First-principles data

Zn2CrS4 in P1 / PET-OMat-S (machine-learned potential) (remark: not the ground state; doubtful: it includes the strain energy of another functional's geometry) / formation energy: -0.47 eV atom⁻¹
Ba2SrSb2 in P-3m1, no. 164 / r²SCAN / formation energy: -1.23 eV atom⁻¹
Al4Si2SeS in P1, no. 1 / DFT-LDA (remark: doubtful: it includes the strain energy of another functional's geometry) / formation energy: -0.32 eV atom⁻¹
Hf3V4N7 in C2/m, no. 12 / r²SCAN+SOC (remark: doubtful: it includes the strain energy of another functional's geometry) / formation energy: -1.48 eV atom⁻¹
La2OsRhSi4 in Amm2, no. 38 / HSE (remark: doubtful: it includes the strain energy of another functional's geometry) / formation energy: -0.98 eV atom⁻¹
HfRhPtZn in I-4m2, no. 119 / OFR2 / formation energy: -0.90 eV atom⁻¹
NiPd2Sn4 in Cm, no. 8 / BEEF-vdW (remark: doubtful: it includes the strain energy of another functional's geometry) / formation energy: -0.31 eV atom⁻¹
Cs2CaPbBr6 in Fm-3m, no. 225 / GGA-PBEsol / formation energy: -1.75 eV atom⁻¹
Bi2Se in P-3m1 / r²SCAN+rVV10 / formation energy: -0.23 eV atom⁻¹
C5FeTe5 in C2/c, no. 15 / HSE (remark: doubtful: it includes the strain energy of another functional's geometry) / formation energy: 1.54 eV atom⁻¹
DyPo in R-3m / r²SCAN (remark: doubtful: it includes the strain energy of another functional's geometry) / formation energy: -1.42 eV atom⁻¹
HfNb2CrC4 in C2/m, no. 12 / MACE-MPA-0 (machine-learned potential) / formation energy: -0.47 eV atom⁻¹
Zn4SnSiO8 in P3m1, no. 156 / HSE / formation energy: -1.70 eV atom⁻¹
Pd2Si3 in P-4c2, no. 116 / r²SCAN / formation energy: -0.09 eV atom⁻¹
β-HgS in F-43m / MACE-MPA-0 (machine-learned potential) / formation energy: -0.14 eV atom⁻¹ [measured: formation enthalpy = -12.9 kcal/mol (metacinnabar)]
Mg2Sn2P3As in C2, no. 5 / GGA-PBEsol / formation energy: -0.29 eV atom⁻¹
SnPt4S10 in C2/m, no. 12 / rev-vdW-DF2 / formation energy: -0.49 eV atom⁻¹
NbCo in Pnma, no. 62 / GGA-PBEsol / formation energy: -0.11 eV atom⁻¹
La2Ni4GaSi3 in P-4m2 / HSE (remark: doubtful: it includes the strain energy of another functional's geometry) / formation energy: -0.76 eV atom⁻¹
Sr4Ga6O12S in I-43m, no. 217 / SevenNet-l3i5 (machine-learned potential) / formation energy: -2.21 eV atom⁻¹
Re3PtS4Te4 in R3m, no. 160 / HSE (remark: doubtful: it includes the strain energy of another functional's geometry) / formation energy: -0.36 eV atom⁻¹
FeCo4Si2 in R-3m, no. 166 / GGA-PBEsol / formation energy: -0.36 eV atom⁻¹
Ga5N3As2 in Cm / SOGGA / formation energy: -0.26 eV atom⁻¹
MgAl2HfO6 in P-3m1 / r²SCAN+D3(BJ) / formation energy: -3.29 eV atom⁻¹